Calculated properties

HfCuSi2 (102) (space group P4/nmm, tetragonal) | DFT (r2SCAN) | work function Φ: 4.5 eV
Cu2HfGa (11-22) (space group P6_3/mmc, hexagonal) | DFT (r2SCAN) | work function Φ: 3.9 eV